- monoclinic RhSbP (P21/c): HSE06 hybrid DFT calculated band gap 0.8 eV
- tetragonal CaCeAlO4 (I4mm): r2SCAN+U density 5.41 g/cm³, energy above competing phases 20 meV/atom
- hexagonal Hf2BBi (P63/mmc): r2SCAN+rVV10 net magnetic moment 0.0 μB/atom
- Li2BeGaAlS5 (C2): r2SCAN+rVV10 bulk modulus 59 GPa